Task: estimate the HSE result for AlGaN2 (space group R3m) ([11-20] axis strained uniaxially by +1%).
Answer: computed bandgap 3.95 eV

Task: estimate the PET-OMAD-S (machine-learned potential) result for MgTlSb (space group P4/nmm).
Answer: formation energy -0.23 eV/atom

Task: estimate the r2SCAN+D3(BJ) result for AuScTe3 (space group Cmc21).
Answer: DOS near EF (about ±0.2 eV) 0.458 states/eV per atom

Q: What does LAK give for Al2TiSi2 (space group P-3m1)?
A: The DOS near EF (about ±0.2 eV) is 0.283 states/eV per atom.

Q: What does HSE give for rubidium hydrosulfide (space group P21/m) ((010) in-plane biaxial strain of +0.75%)?
A: The computed bandgap is 4.22 eV.

Task: estimate the r²SCAN result for In3Ir2 (space group P-3m1).
Answer: DOS near EF (about ±0.2 eV) 0.570 states/eV per atom, direction-averaged Drude plasma frequency 5.418 eV, ab-plane unscreened plasma frequency 5.932 eV, intraband plasma frequency ωp (E ∥ c) 4.208 eV, direction-averaged ρλ 10.64 10⁻¹⁶ Ω m² and basal-plane ρλ 8.943 10⁻¹⁶ Ω m²

Task: estimate the r²SCAN result for Pb3HgSe3Te (space group R3m) (pressurized to 4 GPa).
Answer: min. optical phonon freq. at Γ (imag. as negative) 25.19 1/cm

Task: estimate the rSCAN result for ZnPdAgMg (space group F-43m).
Answer: formation energy -0.39 eV/atom

Task: estimate the r²SCAN result for Ni2ZrSi2 (space group I4/mmm) ((110)-plane biaxial strain: -2.25%, cell clamped out of plane).
Answer: mean distance to the closest neighbouring atom 2.341 angstrom, shortest Ni nearest-neighbour distance 2.219 angstrom and d_max from Ni to its first coordination shell 2.219 angstrom

Task: estimate the GGA-PBEsol result for Ga3ZnSc3Ge2 (space group P-62m) (remark: without LO-TO splitting).
Answer: highest phonon wavenumber at q = 0 (without LO–TO splitting) 246 1/cm

Task: estimate the HSE result for VSi2 (space group Cmcm).
Answer: computed bandgap 0.00 eV
When VSi2 (P6222) is measured, the band gap is 0 eV (a metal, no gap).

Task: estimate the GGA-PBEsol result for HfGeS (space group P4/nmm).
Answer: elastic constant C33 276.9 GPa, elastic constant C44 81.31 GPa, ν_VRH 0.234, vL (polycrystal) 5.282 km/s, transverse wave speed cT in a polycrystalline solid 3.111 km/s and Debye temperature (elastic) 400.4 K

Q: What does GGA-PBEsol give for Na3Fr2Cl5 (space group C2/m)?
A: The volume per atom is 30.3 Å³/atom.

Task: estimate the r²SCAN result for InGa5P3Bi3 (space group P3m1).
Answer: min. optical phonon freq. at Γ (imag. as negative) 18.27 1/cm

Task: estimate the GGA-PBEsol result for Ga4Mg4P3N (space group I4mm).
Answer: formation energy -0.32 eV/atom

Q: What does DFT-LDA give for InHf3N (space group Pm-3m) (remark: doubtful: it includes the strain energy of another functional's geometry)?
A: The formation energy is -0.93 eV/atom.